First-principles data

amorphous Ga-Zn oxide (Ga:Zn = 5:1), Ga atom (bonded to 5 O; 3.83 Å from the defect) at an O vacancy holding two H (charge 0; as two H on metals; the missing O was bonded to 3 Ga; nearest metals Ga at 1.8 Å, Ga at 2.1 Å, Ga at 2.2 Å, Ga at 3.1 Å and Zn at 3.4 Å) by HSE06 on r2SCAN geometries (remark: such values missed their lab check; a learned potential made the glass; the sign means little, as η is near 1) -> gallium-71 quadrupolar coupling C_Q -9.5 MHz
amorphous Ga-Zn oxide (Ga:Zn = 1:1), Ga atom (bonded to 4 O; 3.04 Å from the defect) at interstitial H (charge +1; as a hydroxyl; nearest metals Ga at 2.4 Å, Ga at 2.5 Å, Zn at 2.8 Å, Zn at 2.8 Å and Ga at 3.0 Å) by r2SCAN meta-GGA (remark: such values missed their lab check; a learned potential made the glass) -> gallium-71 quadrupolar coupling C_Q 12.3 MHz, quadrupolar asymmetry 0.49
amorphous form of Ga₂O₃, Ga atom (bonded to 4 O; to 5 O without the defect; 2.19 Å from the defect) at an O vacancy holding two H (charge 0; as two H on metals; the missing O was bonded to 3 Ga; nearest metals Ga at 1.9 Å, Ga at 2.2 Å, Ga at 2.6 Å, Ga at 2.7 Å and Ga at 2.9 Å) by LAK on r2SCAN geometries (remark: such values missed their lab check; a learned potential made the glass) -> gallium-71 quadrupolar coupling C_Q 28.5 MHz
amorphous Ga-Zn-O with Ga:Zn = 2:1, Ga atom (bonded to 4 O; 3.07 Å from the defect) at interstitial H (charge -1; as a hydroxyl; nearest metals Ga at 2.4 Å, Ga at 2.4 Å, Ga at 2.7 Å, Zn at 2.8 Å and Ga at 3.1 Å) by r2SCAN meta-GGA (remark: such values missed their lab check; a learned potential made the glass; metals trap two of the electrons; includes a lasting rearrangement of the glass) -> gallium-71 quadrupolar coupling C_Q -7.2 MHz, quadrupolar asymmetry 0.34